DFT results

- Ti4MoRh3 in P4/mmm, No. 123: rSCAN (remark: doubtful: it includes the strain energy of another functional's geometry) E_f -0.69 eV per atom